Calculated properties

Cu2InGa4 (C2/m), keeping the Ag2InGa4 lattice | PBEsol | density of states within about 0.2 eV of the Fermi energy: 0.383 states/eV per atom
Mg2GdCu (I4/mmm) | MACE-MPA-0 (machine-learned potential) | bulk modulus: 48 GPa
CdHfN2 (P3m1) | r2SCAN | formation energy from the elements: -0.97 eV per atom
Li6PO5Br (F-43m) | PBEsol | conduction-band effective mass: 0.54 m_0